DFT results

Zr6C3O2N (C2/m) | r²SCAN | energy of formation -1.83 eV/atom